First-principles data

| crystal | symmetry | system | theory | remark | result |
|---|---|---|---|---|---|
| CsHg | P-1 | r2SCAN structure, axes a < b < c | r2SCAN with spin–orbit coupling + Boltzmann transport with a constant mean free path | the same calculation in r2SCAN missed its lab check; the mean Hall coefficient's sign depends on the scattering that is assumed | ordinary ⟨R_H⟩ (295 K, B → 0, orientation average) 4.92 ×10⁻¹⁰ m³/C |
| CH2CHOH/Ni(111) adsorption system | - | - | detailed balance with unit sticking on rev-vdW-DF2 | this method missed its lab check on binding energies | log10(k_des/s⁻¹) at 200 °C 5.9; log10(k_des/s⁻¹) at 300 °C 7.8; log10(k_des/s⁻¹) at 400 °C 9.2 |
| gaseous Al(acac)3 | - | from the crystal with space group P21/c, 4 formula units per primitive cell | rev-vdW-DF2 | - | molecular dipole moment 0.03 D; lowest harmonic frequency 8 cm^-1; average length of the Al–O bonds 1.895 angstrom |
| two-atom system of uncharged Cu and Hg in free space | - | lowest-energy state found, with respect to the isolated atoms | scalar-relativistic LDA | not checked against measurements | energy relative to the separated atoms at R = 1.4 Å 29.93 eV; energy relative to the separated atoms at R = 1.5 Å 18.56 eV; energy relative to the separated atoms at R = 1.6 Å 11.24 eV; energy relative to the separated atoms at R = 1.8 Å 3.530 eV; energy relative to the separated atoms at R = 2 Å 0.474 eV; energy relative to the separated atoms at R = 2.2 Å -0.608 eV |
| P-doped amorphous SiO2 (PSG) with eight Si atoms for every P atom (simulation cell Si32P4O74) | - | one CO molecule, bottleneck of one cell, ring = 8 Si + 8 O, d(bottleneck center–nearest atom) = 1.76 Å in the unperturbed host, guest–host d_min = 2.41 Å for C···O | PBE0-D3(BJ) on r2SCAN+rVV10 geometries | not checked against measurements; the glass is a bond-switching model | energy barrier for permeation from the gas phase to the highest saddle point on the most favourable path through the glass 1.18 eV; E_a for diffusion (highest transition state on the easiest route through the glass vs. the most stable site) 1.47 eV |
| fluorinated m-ZrO2(-111) with 18.0 F/nm² | - | reaction ZrBr* + F* + SiBr4(g) → ZrBr2* + SiFBr3(g) at a top Zr atom (originally bonded to already come out onto the surface, 6.4 Å from its site, and has 6 F), on a reconstructed surface, cell area 1.33 nm² | ωB97M-V//r2SCAN+rVV10 | not checked against measurements; a state may be metastable; the surface has many rebuilt forms, and lower ones may exist; the surface is metastable, as it has a lower form | energy change on ligand uptake -0.28 eV |
| gas-phase dissociative ionization e⁻ + OtBu → tBu⁺ + O + 2 e⁻ | - | parent molecule: tert-butoxyl radical | CCSD(T)//ωB97X-D3(BJ) | not checked against measurements | thermochemical threshold at 0 K 10.70 eV |
| β-Si3N4(0001) with 6.0 OH/nm² and 6.0 NH/nm² | - | bis(ethylcyclopentadienyl)ruthenium adsorbed on a full inhibitor layer of bis(dimethylamino)dimethylsilane (bound by SiMe2(NMe2)2 + H* → SiC4H12N* + C2H7N; 2.0 per nm²), less one molecule per cell,, slab cell with a surface area of 1.50 nm² | transition-state theory on r2SCAN+rVV10 | not checked against measurements; the slab has a lower form; with estimated vibrations | Arrhenius desorption activation energy of the intact molecule at 250 °C 1.03 eV; log10(A_des / s⁻¹) for molecular desorption at 250 °C 18.2; 150 °C rate constant for desorption as the intact molecule, as log10(k/s⁻¹) 5.9; 250 °C rate constant for desorption as the intact molecule, as log10(k/s⁻¹) 8.3; 350 °C rate constant for desorption as the intact molecule, as log10(k/s⁻¹) 9.9 |
| t-Hf0.5Zr0.5O2 (space group P42/nmc) co-doped with 12.5% Al and 6.25% Ti on cation sites plus 3.12% compensating V_O per O site | - | zero stress, one Hf13Zr13Al4Ti2O62 special quasirandom structure (SQS) | HSE06 | not checked against measurements; the tetragonal cell is distorted, and is tetragonal only on average | ⟨ε_∞⟩ 4.34 |
| O vacancy filled by one H in amorphous In-Ga-Zn oxide, In:Ga:Zn atomic ratio 10:1:1 | - | charge state +1, H bonded to two In atoms (1.76 and 2.23 Å), closest O 2.58 Å away from H | r2SCAN | a learned potential made the glass; this method's wavenumbers just missed their lab check | highest harmonic vibrational frequency of H 1663 cm^-1; net charge on H by Bader partitioning -0.39 e |
| gaseous P(NH2) | - | name: amidophosphorus | binary-encounter-Bethe (BEB) theory on Hartree-Fock orbitals with an ωB97M-V threshold | not checked against measurements; a ground state's spin is unsure | electron collisional ionisation rate coefficient in a Maxwellian plasma with kT_e = 2 eV 4.7e-16 m³/s; electron collisional ionisation rate coefficient in a Maxwellian plasma with kT_e = 3 eV 2.6e-15 m³/s; electron collisional ionisation rate coefficient in a Maxwellian plasma with kT_e = 5 eV 1.3e-14 m³/s; electron collisional ionisation rate coefficient in a Maxwellian plasma with kT_e = 10 eV 5.4e-14 m³/s |
| the gas-phase dissociation GaFCl2 → GaFCl + Cl | - | - | r2SCAN-D4//ωB97X-D3(BJ) | not checked against measurements | bond dissociation energy at 0 K 4.07 eV |
| a single Cu adatom on W(110) with Mg in a quarter of its top layer | - | - | PBEsol | not checked against measurements; the added element's arrangement is assumed | surface migration energy by the hopping mechanism, easiest direction 0.867 eV |
| BuPO3H2 adsorbed on hydroxylated α-Al2O3(0001), with 15.3 bridging OH per nm² | - | coverage 0.73 × 10¹⁴ cm⁻², molecular state | HSE06-D3//r2SCAN+rVV10 | not checked against measurements | electronic adsorption energy ΔE_ads, exothermic negative -1.61 eV |
| amorphous InGaZnO4 with a low mass density of 4.75 g cm⁻³ | - | Ga atom (bonded to 4 O; 3.39 Å from the defect) at interstitial H (charge +1; as a hydroxyl; nearest metals Zn at 2.4 Å, Ga at 2.5 Å, Ga at 2.6 Å, In at 2.8 Å and In at 3.0 Å) | r2SCAN | such values missed their lab check; a learned potential made the glass; includes a lasting rearrangement of the glass | C_Q (e²qQ/h) of ⁷¹Ga 13.7 MHz; η (EFG) 0.74 |
| the reaction Al(N(CH3)2)Cl2* → Al(N(CH3)2)Cl* + Cl* on Al/Ir-terminated IrAl(110) | - | - | rev-vdW-DF2 | this method missed its lab check | transition-state energy relative to the adsorbed reactant 0.29 eV; transition-state energy referenced to the vapor-phase reactant -2.27 eV |
| MgO | Fm-3m | Er on Mg's site, charge +1, no free-carrier scattering, 1e20 defects/cm³ | PBEsol (partly with r2SCAN force constants) + T-matrix and Boltzmann transport | the same calculation in r2SCAN missed its lab check on dopants that give free carriers; the defect's scattering is probably a little low | 300 K lattice thermal conductivity with phonon MFPs boundary-limited to 20 nm 16.2 W/(m K); 300 K lattice thermal conductivity with phonon MFPs boundary-limited to 100 nm 23.9 W/(m K); 300 K lattice thermal conductivity with phonon MFPs boundary-limited to 1000 nm 30.1 W/(m K) |
| Ru | P63/mmc | cleavage through a sheet of Mg on Ru sites in the (0001) plane, 3.95 Mg per nm² or 1 per 4 primitive cells of the plane, neutral cell, cut between atomic planes 2.13 Å apart | RPBE on rescaled r2SCAN geometries | the same calculation in r2SCAN missed its lab check | relaxed ΔW_sep per Mg atom (bulk-to-surface E_seg, negative if embrittling) -1.38 eV; relative change in relaxed cleavage energy compared with the pristine crystal -17.6 % |
| +2 charge state of a peroxide created by self-trapping of holes in a-Ga-Zn-O (Ga-to-Zn ratio of 1 to 2) | - | located within a few Å of an O atom contributing to the VBM, whose bonds were originally 1.82 Å to Ga and 1.90 and 1.92 Å to Zn | HISS | a learned potential made the glass; not checked against measurements, and a related check on crystals missed; one site in one model | (+2/0) level's depth below the conduction band minimum 2.39 eV; (+2/0) level relative to the valence band maximum 1.30 eV |
| wurtzite AlN | P6_3mc, No. 186 | complex of nitrogen-site carbon and the hydrogen interstitial, charge -1, spin 1/2, about Cs symmetry, nucleus: N with 4 Al at 1.87 to 1.90 Å, 2.62 Å from the atom with the most spin | DD-PBE0 on HSE06 geometries | this charge is never the stable one | ¹⁴N isotropic hyperfine coupling constant 8.14 MHz; nitrogen-14 anisotropic hyperfine parameter (A∥ − a)/2 1.61 MHz; quadrupolar coupling constant C_Q for nitrogen-14 0.10 MHz; spin density integrated over the atom's Voronoi cell 0.031 electrons |
| hydroxylated anatase TiO2(001), with 4.7 terminal OH per nm² | - | etch step *Ti + *OH + HF(g) + NH3(g) → *Ti-F + H2O(g) + NH3(g) (HF turning OH into H2O, with NH3 as the proton's relay), 1.28 nm² cell | HSE06-D3(BJ)//r2SCAN+rVV10 | not checked against measurements; the product is barely a minimum | reaction energy before product desorption, relative to the separated reactants -1.42 eV; desorption energy (E_des) of both product molecules 1.05 eV |
| amorphous SiO2 with 4.1 OH per nm², carrying the product of Ru(chd)(CO)3 → Ru(chd)(CO)2* + CO | - | reaction Ru(chd)(CO)2* + H2 → RuH(CO)2(chd·H)*, cell footprint 1.45 nm², gas pressure set to 10 Pa | transition-state theory on ωB97M-V//r2SCAN+rVV10 | not checked against measurements; one patch of a glass that a learned potential made; the precursor's own reaction is doubtful; the product can fall back, so it assumes a further step that takes 1 s; the slab has a lower form; with estimated vibrations | lg(r_net / s⁻¹) per site, competing pathways excluded, T = 150 °C -18.4; lg(r_net / s⁻¹) per site, competing pathways excluded, T = 250 °C -14.5; lg(r_net / s⁻¹) per site, competing pathways excluded, T = 350 °C -11.8; lg(r_net / s⁻¹) per site, competing pathways excluded, T = 450 °C -10.8 |
| gaseous B(NH3)⁻ | - | singlet, in loosely held pieces, anion of: ammineboron | ωB97X-D3(BJ) | - | distance between B and N 1.282 angstrom |
| tetragonal (P42/nmc) phase of Hf0.5Zr0.5O2 doped with Mg on 3.12% of cation sites, with 1.56% of the O sites vacant for charge compensation | - | Zr16Hf15MgO63 SQS supercell, one configuration, matched to the polar phase's (001) plane at 0% biaxial strain, own lowest-energy orientation | r2SCAN+rVV10 | the cell is held, and may deform if free | effective infrared-active mode frequency 168 cm^-1 |
| aqueous cleavage of the Si-H bond of Si(OH)-H on an edge of a ten-atom cage cut from silicon and capped with H, as on a (100) face (a cluster model of silicon) by HF | - | with 3 extra explicit water molecules and 1 M etchant, via an associative route | ωB97M-V/C-PCM//B3LYP-D4 | this method missed its lab check | ΔG of the reactant complex vs. separated reactants (25 °C) 22.0 kJ mol⁻¹; G_rel of the 1st TS (Si–F formation with 2-fold H transfer, 25 °C, separated reactants as reference) 66.9 kJ mol⁻¹; G_rel of the intermediate (adduct, 25 °C, separated reactants as reference) 66.6 kJ mol⁻¹; Gibbs free energy ΔG at 25 °C of the second transition state, in which the Si–H bond breaks and hydrogen is transferred, referenced to infinitely separated reactants 72.4 kJ mol⁻¹; Gibbs energy ΔG of the post-reactive complex relative to the reactants at infinite separation (25 °C) -70.7 kJ mol⁻¹ |
| CHC(C)O* → CCO* + CH* on Ir(211) | - | - | rev-vdW-DF2 | - | r‡(C–C), breaking bond 2.20 angstrom; magnitude of the imaginary frequency at the transition state in the rigid-slab approximation 342 cm^-1; q_ads(TS), net Bader charge -0.60 e; zero-point vibrational energy correction to the forward reaction barrier -0.08 eV |
| amorphous In-Ga oxide (In:Ga = 1:2) | - | O atom (bonded to 1 In and 2 Ga; 3.76 Å from the defect) at interstitial H (charge +1; as a hydroxyl; nearest metals Ga at 2.3 Å, In at 2.5 Å, In at 2.5 Å, Ga at 2.7 Å and Ga at 2.9 Å) | r2SCAN | such values missed their lab check; a learned potential made the glass | NQCC C_Q for ¹⁷O 6.59 MHz; η (EFG) 0.26 |
| ZnO | P6_3mc, No. 186 | wurtzite phase, under uniaxial tensile stress in the [0001] direction | r2SCAN | - | volume change at 15% tensile strain 6.5 %; volume change at 16.6% tensile strain 8.2 %; volume change at 17.5% tensile strain 9.6 %; volume change at 18.1% tensile strain 10.5 %; volume change at 18.8% tensile strain 12.7 %; volume change at 20% tensile strain 22.1 % |
| Mo | Im-3m, No. 229 | jump of one solute Ga atom into a neighboring Mo vacancy, d = 2.73 Å, Δ(x, y, z) = (0.5, 0.5, 0.5) in fractional coordinates | RPBE | not checked against measurements | migration barrier 0.33 eV |
| reaction AlH2(dmap)* → AlH(dmap)* + H* on Cu(111) | - | dmap: 1-dimethylamino-2-propoxide | rev-vdW-DF2 | this method missed its lab check | transition-state energy relative to the adsorbed reactant 0.02 eV; transition-state energy referenced to the vapor-phase reactant -1.62 eV |
| pseudomorphic rhenium on rhodium (110) | - | 3-layer film | r2SCAN+rVV10 | the slab's magnetism may be an artefact | E_vac − E_F 4.71 eV; minimum interatomic distance between the first monolayer and substrate Rh 2.68 angstrom; average Bader charge of the first-layer atoms 0.32 e; unsigned Hirshfeld spin moment per atom in the outermost layer 0.01 μ_B; d-band center (ε_d) of the topmost layer relative to E_F -0.77 eV |
| amorphous mixed oxide of indium, gallium and zinc in the atomic proportions 2:1:1 | - | O atom (neighbours Ga at 1.87 Å (which has 4 O), Ga at 1.99 Å (4 O), Zn at 2.06 Å (4 O), Zn at 2.12 Å (4 O); 2.55 Å from the defect) at an O vacancy holding one H (charge +1; as H on metal; the missing O was bonded to 2 In, 1 Ga and 1 Zn; nearest metals In at 2.1 Å, Zn at 2.2 Å, In at 2.2 Å, Ga at 2.5 Å and Zn at 3.0 Å) | LAK ΔSCF on r2SCAN geometries | not checked against measurements; a learned potential made the glass; without the cell's charged background, about 0.2 eV higher per unit of positive charge | oxygen 1s core-level binding energy minus its mean value in the film without defects 0.84 eV |